r2SCAN+rVV10 run on β-phase Ga2O3 (010) facet with a hydroxyl layer of 5.8 terminally bound and 5.8 bridge-bonded OH per nm², surface Ga atom (bonded to 4 O, and to O of the adsorbate; 1.9 Å below the adsorbate-free surface's top heavy atom) beside the adsorbed product of the step OH* + H2O2 → OOH* + H2O, surface coverage 0.73 nm⁻² (remark: the product may have lower forms) finished: length of the shortest gallium–oxygen bond = 1.88 Å, largest bond length d(Ga–O) = 2.01 Å, length of the Ga-O bond to the adsorbed species = 1.88 Å